β-trisilicon tetranitride (P6₃/m, No. 176), Zn-on-Si substitution (Zn_Si), defect charge of -2 / GGA-PBEsol (remark: its small supercell probably lowers the symmetry) / zinc–nitrogen distance for the 3 closest nitrogen neighbors 1.92 Å / Zn–N stretching force constant for the 3 nearest N neighbors 9.1 eV/Å² / interatomic distance r(Zn–N) to the 4th closest N atom 1.93 Å / spring constant along the line from zinc to the 4th closest nitrogen atom 8.3 eV/Å²
aluminium nitride, interstitial Zn (Znᵢ), electrically neutral / r²SCAN / shortest Zn–N interatomic distance 1.92 Å / spring constant for stretching between zinc and the closest nitrogen atom 11.1 eV/Å² / d(Zn–N) for the 2nd–3rd nearest N atoms 2.19 Å / k_stretch(Zn–N) for the 2nd–3rd closest N atoms to Zn 2.1 eV/Å² / shortest Zn–Al interatomic distance 2.22 Å / spring constant for stretching between zinc and the closest aluminum atom 12.0 eV/Å²